First-principles data

When the (11-20) surface of HfWN2 (space group P-6m2) (5.8 Å film) is calculated with DFT-LDA, the average nearest-neighbor distance ⟨dNN⟩ is 2.066 Å, the film thickness t from the outermost nuclear positions is 4.467 Å and the min. internuclear distance is 1.982 Å.

When a sheet of MoSeTe (space group Pm) (2 layers) is calculated with PBE+D3(BJ), the average nearest-neighbor distance ⟨dNN⟩ is 2.590 Å, the height difference Δz between the highest and lowest atoms is 10.52 Å and the mean layer spacing is 6.754 Å.

When a FeCoB(110) slab (space group Fmmm, No. 69) (d_slab = 5.3 Å) is calculated with DFT (PBEsol), the average nearest-neighbor distance ⟨dNN⟩ is 2.029 Å, the film thickness t from the outermost nuclear positions is 4.630 Å and the min. internuclear distance is 1.964 Å.

We ran DFT (PBEsol) on a Ta2NbWMo2(010) slab (space group Cmm2, No. 35) (d_slab = 6.9 Å) and found that its average nearest-neighbor distance ⟨dNN⟩ is 2.723 Å, its film thickness t from the outermost nuclear positions is 4.618 Å and its min. internuclear distance is 2.688 Å.

We ran DFT (PBEsol) on the (010) surface of Ta2O5 (space group Pmmn) (19.5 Å film) and found that its average nearest-neighbor distance ⟨dNN⟩ is 1.923 Å, its film thickness t from the outermost nuclear positions is 17.49 Å and its min. internuclear distance is 1.879 Å.

We ran r2SCAN meta-GGA on a β-zinc pyrovanadate(110) slab (space group C2/m, No. 12) (d_slab = 15.1 Å) and found that its average nearest-neighbor distance ⟨dNN⟩ is 1.768 Å, its film thickness t from the outermost nuclear positions is 14.43 Å and its min. internuclear distance is 1.693 Å.

We ran DFT (PBEsol) on a MnFeNi2(110) slab (space group Pmmm, No. 47) (d_slab = 4.0 Å) (remark: not the ground state) and found that its average nearest-neighbor distance ⟨dNN⟩ is 2.360 Å, its film thickness t from the outermost nuclear positions is 2.524 Å and its min. internuclear distance is 2.329 Å.

When a bcc iron(111) slab (space group Im-3m, No. 229) (d_slab = 4.0 Å) is calculated with DFT (PBEsol), the average nearest-neighbor distance ⟨dNN⟩ is 2.301 Å, the film thickness t from the outermost nuclear positions is 3.061 Å and the min. internuclear distance is 2.275 Å.

When the (100) surface of orthorhombic NiGe (space group Pnma) (8.1 Å film) is calculated with DFT (PBE), the average nearest-neighbor distance ⟨dNN⟩ is 2.381 Å, the film thickness t from the outermost nuclear positions is 7.330 Å and the min. internuclear distance is 2.344 Å.

We ran r2SCAN meta-GGA on a TiVCN(110) slab (space group P4/mmm, No. 123) (d_slab = 8.3 Å) and found that its average nearest-neighbor distance ⟨dNN⟩ is 2.008 Å, its film thickness t from the outermost nuclear positions is 6.425 Å and its min. internuclear distance is 1.896 Å.

We ran DFT (PBEsol) on the (100) surface of NbS2 (niobium disulphide) (space group P4_2/mnm, No. 136) (d_slab = 9.0 Å) and found that its average nearest-neighbor distance ⟨dNN⟩ is 2.368 Å, its film thickness t from the outermost nuclear positions is 8.733 Å and its min. internuclear distance is 2.318 Å.

We ran DFT (PBEsol) on the (110) surface of FeNi3B2 (space group Fmm2) (3.6 Å film) (remark: not the ground state) and found that its average nearest-neighbor distance ⟨dNN⟩ is 1.936 Å, its film thickness t from the outermost nuclear positions is 2.467 Å and its min. internuclear distance is 1.829 Å.

We ran DFT (PBEsol) on a modified-fluorite ruthenium(IV) oxide(110) slab (d_slab = 5.1 Å) and found that its average nearest-neighbor distance ⟨dNN⟩ is 1.879 Å, its film thickness t from the outermost nuclear positions is 4.886 Å and its min. internuclear distance is 1.847 Å.

When the (001) surface of reidite (zirconium orthosilicate) (space group I4_1/a, No. 88) (d_slab = 8.0 Å) is calculated with DFT (PBE), the average nearest-neighbor distance ⟨dNN⟩ is 1.742 Å, the film thickness t from the outermost nuclear positions is 7.020 Å and the min. internuclear distance is 1.665 Å.

We ran DFT (PBEsol) on the (10-10) surface of wurtzite AlP (space group P63mc) (16.7 Å film) and found that its average nearest-neighbor distance ⟨dNN⟩ is 2.342 Å, its film thickness t from the outermost nuclear positions is 14.92 Å and its min. internuclear distance is 2.257 Å.

When the (010) surface of Ni3Al2Sb2 (space group Cm) (5.9 Å film) is calculated with DFT (PBE), the average nearest-neighbor distance ⟨dNN⟩ is 2.481 Å, the film thickness t from the outermost nuclear positions is 4.584 Å and the min. internuclear distance is 2.381 Å.

We ran DFT (PBE) on a Mg2Zn(101) slab (space group I4/mmm, No. 139) (d_slab = 12.4 Å) and found that its average nearest-neighbor distance ⟨dNN⟩ is 2.857 Å, its film thickness t from the outermost nuclear positions is 11.22 Å and its min. internuclear distance is 2.841 Å.

We ran DFT-LDA on a GaAlNP(11-20) slab (space group P3m1, No. 156) (d_slab = 5.2 Å) and found that its average nearest-neighbor distance ⟨dNN⟩ is 2.013 Å, its film thickness t from the outermost nuclear positions is 4.357 Å and its min. internuclear distance is 1.785 Å.

When a Co2ZrSi2(100) slab (space group I4/mmm, No. 139) (d_slab = 7.4 Å) is calculated with DFT (PBEsol), the average nearest-neighbor distance ⟨dNN⟩ is 2.327 Å, the film thickness t from the outermost nuclear positions is 5.865 Å and the min. internuclear distance is 2.193 Å.

When an ordered Hf0.5Ti0.5Si(010) slab (space group Pmc2_1, No. 26) (d_slab = 5.1 Å) is calculated with DFT (PBEsol), the average nearest-neighbor distance ⟨dNN⟩ is 2.499 Å, the film thickness t from the outermost nuclear positions is 4.252 Å and the min. internuclear distance is 2.380 Å.

When the (100) surface of TiSi (space group Cmmm) (5.5 Å film) is calculated with DFT (PBE), the average nearest-neighbor distance ⟨dNN⟩ is 2.639 Å, the film thickness t from the outermost nuclear positions is 3.688 Å and the min. internuclear distance is 2.630 Å.

When the (110) surface of NaI (space group Fm-3m) (9.1 Å film) is calculated with DFT (PBEsol), the average nearest-neighbor distance ⟨dNN⟩ is 3.087 Å, the film thickness t from the outermost nuclear positions is 6.990 Å and the min. internuclear distance is 3.063 Å.

When a freestanding sheet of AlIn5Se6 is calculated with DFT (PBE), the average nearest-neighbor distance ⟨dNN⟩ is 2.598 Å, the height difference Δz between the highest and lowest atoms is 5.295 Å, the length of lattice vector a is 6.960 Å and the average distance between In and its 4 nearest neighbours is 2.707 Å.

We ran DFT (PBEsol) on an ordered Zr0.5Ti0.5O2(100) slab (space group I-4m2, No. 119) (d_slab = 3.9 Å) and found that its average nearest-neighbor distance ⟨dNN⟩ is 1.894 Å, its film thickness t from the outermost nuclear positions is 3.202 Å and its min. internuclear distance is 1.779 Å.

When a NiPdSi2(100) slab (space group P2_1, No. 4) (d_slab = 4.5 Å) is calculated with r2SCAN meta-GGA, the average nearest-neighbor distance ⟨dNN⟩ is 2.380 Å, the film thickness t from the outermost nuclear positions is 2.588 Å and the min. internuclear distance is 2.327 Å.

We ran DFT (PBE) on a δ′-niobium mononitride(10-10) slab (space group P6_3/mmc, No. 194) (d_slab = 10.3 Å) and found that its average nearest-neighbor distance ⟨dNN⟩ is 2.170 Å, its film thickness t from the outermost nuclear positions is 9.075 Å and its min. internuclear distance is 2.134 Å.

We ran DFT (PBE) on a CsCl-type ruthenium monosilicide(110) slab (space group Pm-3m, No. 221) (d_slab = 6.2 Å) and found that its average nearest-neighbor distance ⟨dNN⟩ is 2.505 Å, its film thickness t from the outermost nuclear positions is 4.187 Å and its min. internuclear distance is 2.465 Å.

When a Sc2Pb(10-10) slab (space group P6_3/mmc, No. 194) (d_slab = 17.8 Å) is calculated with DFT (PBE), the average nearest-neighbor distance ⟨dNN⟩ is 3.008 Å, the film thickness t from the outermost nuclear positions is 16.38 Å and the min. internuclear distance is 2.954 Å.

We ran DFT (PBE) on a TaMoN2(10-10) slab (space group P-3m1, No. 164) (d_slab = 10.0 Å) and found that its average nearest-neighbor distance ⟨dNN⟩ is 2.146 Å, its film thickness t from the outermost nuclear positions is 8.799 Å and its min. internuclear distance is 2.097 Å.

We ran DFT (PBEsol) on a freestanding sheet of ordered As2Te1.5Se1.5 and found that its average nearest-neighbor distance ⟨dNN⟩ is 2.480 Å, its height difference Δz between the highest and lowest atoms is 3.098 Å, its length of lattice vector a is 4.203 Å, its unit cell dimension b is 12.46 Å, its average distance between Se and its 2 nearest neighbours is 2.445 Å and its average distance between Te and its 2 nearest neighbours is 2.652 Å.

When a (010) thin film of TiAl2 (about 12 Å thick, with iridium in place of the outermost aluminum) is calculated with DFT (PBE), the average nearest-neighbor distance ⟨dNN⟩ is 2.686 Å, the height difference Δz between the highest and lowest atoms is 10.26 Å and the nearest-neighbour separation between a substitutional atom and the host film is 2.577 Å.

We ran DFT (PBEsol) on an IrCoNiSi6(100) slab (space group I4mm, No. 107) (d_slab = 3.8 Å) and found that its average nearest-neighbor distance ⟨dNN⟩ is 2.300 Å, its film thickness t from the outermost nuclear positions is 2.898 Å and its min. internuclear distance is 2.257 Å.